Calculated properties

At the hybrid DFT (HSE06) level, CsAuF6 (cesium hexafluoroaurate) [R-3m] shows a volume of 19.8 Å³ per atom. At the DFT-PBEsol level, FeNiP [P4/nmm] shows a lowest optical phonon at the zone centre (negative if imaginary) of 63.26 cm⁻¹. At the hybrid DFT (HSE06) level, TiMnCoGe [F-43m] shows a calculated smallest direct gap of 1.502 eV. At the hybrid DFT (HSE06) level, rock-salt hafnium monocarbide [Fm-3m] shows a volume of 12.5 Å³ per atom. According to hybrid DFT (HSE06), CsAsF4 [C2] has a calculated band gap of 6.19 eV. At the DFT (r2SCAN) level, NaLi2MoF6 [R-3] (remark: doubtful) shows a hole mass (harmonic mean over directions) of 9.322 m_e. At the DFT-PBEsol level, Al5PSb4 [R3m] (remark: without LO-TO splitting) shows a highest zone-center phonon of 415 cm⁻¹. At the DFT-PBEsol level, Sr3Sc2O5Se [P4/mmm] (remark: doubtful: two programs disagree under PBEsol) shows a birefringence (extraordinary less ordinary index) of -0.012.